Computed values

PET-MAD-S 1.6 (machine-learned potential) gives orthorhombic TaTi₃C₃ in Cmcm, #63 a mean atomic volume of 11.6 Å³/atom.
DFT-r2SCAN gives monoclinic Cu₃AgSe₂ in C2/m, #12 a formation energy per atom of -0.09 eV per atom.
SevenNet-0 (machine-learned potential) predicts that tetragonal BiBeNa in P4/nmm, #129 has a B0 of 20 GPa.
DFT (LDA) predicts that tetragonal TaAlPb₂O₆ in P4/mmm, #123 (P4/mmm atomic arrangement with 67% mixed pairs) has an energy relative to the ordered Fm-3m structure of 38.95 meV atom⁻¹.